MgIn4As4Se (R3m); r2SCAN; formation energy -0.57 eV atom⁻¹
intermetallic MgSc2Sn (P4/mmm); LDA; formation energy -0.48 eV atom⁻¹
Cu2SnS3 (Imm2); LDA (remark: doubtful: it includes the strain energy of another functional's geometry); formation energy -0.43 eV atom⁻¹ [measured: Cu2SnS3 (phase not stated): formation enthalpy = -242.6 kJ/mol (298 K, EMF)]
intermetallic Ni4InSn7 (Amm2); r²SCAN+rVV10; formation energy -0.10 eV atom⁻¹
Rb2NaInI2Cl2 (P2/m); PBEsol; formation energy -1.42 eV atom⁻¹
Zr2VC3 (zirconium vanadium carbide) (Immm); PET-MAD-S 1.6 (machine-learned potential); formation energy -0.79 eV atom⁻¹
Ba2CuZnO4 (barium copper zinc oxide) (P4/mmm); HSE06; formation energy -1.77 eV atom⁻¹
Zr3Rh2AuAl3 (P-62m); PBEsol; formation energy -0.79 eV atom⁻¹
intermetallic Hf2MnAu (P4/mmm); PBEsol; formation energy -0.37 eV atom⁻¹
Ca2SbI (R-3m); LAK (remark: doubtful: it includes the strain energy of another functional's geometry); formation energy -1.38 eV atom⁻¹
Li4OI2 (I4/mmm); AM05; formation energy -1.55 eV atom⁻¹
Sc3RuGa2Al3 (P-62m); N12; formation energy -0.71 eV atom⁻¹
K4CdP2 (potassium cadmium phosphide) (R-3m); SCAN; formation energy -0.46 eV atom⁻¹
La2CdCuSi2 (lanthanum cadmium copper silicide) (P-6m2); PBEsol; formation energy -0.55 eV atom⁻¹
Ru2W2CN (I-4m2); r2SCAN; formation energy 0.21 eV atom⁻¹
matlockite (PbFCl); r²SCAN+SOC; formation energy -1.92 eV atom⁻¹ [measured: formation enthalpy = -534.7 kJ/mol (298 K)]